- thermal ALD of NiSi2 on Si-terminated NiSi2(111) from Ni(CO)4, then SiH3N(CH3)2, doses: 10 Pa for 2 s then 100 Pa for 10 s, with 5 s purges: a mean-field microkinetic model on rev-vdW-DF2 (worse than guessing on published processes) (remark: this model missed its lab check; growth from the precursor alone may be false; the model has no sink for the precursor's carbon, so any that stays limits growth; no growth of NiSi2, with solid SiO2 favoured; that may be false, as this functional puts deposition too far uphill) net areal density of Ni atoms added per cycle at 100 °C 0.00 atoms/nm², net areal density of Si atoms added per cycle at 100 °C 0.00 atoms/nm²
- thermal ALD of Ni2Si on Ni-terminated δ-Ni2Si(100) (axes b < a < c) from Ni(EtCp)2, then SiH4, then H2, doses: 10 Pa for 2 s then 100 Pa for 10 s then 100 Pa for 10 s, with 5 s purges: a mean-field microkinetic model on r2SCAN+rVV10//rev-vdW-DF2 (worse than guessing on published processes) (remark: this model missed its lab check; growth from the precursor alone may be false; the model has no sink for the precursor's carbon, so any that stays limits growth; saturation is unsure, as dense layers rebuild the surface; no growth of Ni2Si, with solid SiC favoured; that may be false, as this functional puts deposition too far uphill; a gap in growth may be false, as a full layer can jam in the model) net areal density of Ni atoms added per cycle at 300 °C 0.0095 atoms/nm², net areal density of Si atoms added per cycle at 300 °C 0.019 atoms/nm²
- thermal ALD of NiSi on Ni/Si-terminated NiSi(111) from NiCl2, then SiH2Cl2, doses: 10 Pa for 2 s then 100 Pa for 10 s, with 5 s purges: a mean-field microkinetic model on r2SCAN+rVV10//rev-vdW-DF2 (worse than guessing on published processes) (remark: this model missed its lab check; growth from the precursor alone may be false; no growth of NiSi, with solid NiCl2 favoured; that may be false, as this functional puts deposition too far uphill) net areal density of Ni atoms added per cycle at 100 °C 0.00 atoms/nm², net areal density of Si atoms added per cycle at 100 °C 0.00 atoms/nm²